Simulation summary

crystal, system, functional, "distance from the Ti atom to its nearest neighbour, O (charge -2) [Å]", "distance from the Ti atom to its nearest neighbour, O (charge -4) [Å]"
sapphire (alumina), titanium in an interstitial position (Tiᵢ), DFT-HSE06, 2.12, 2.15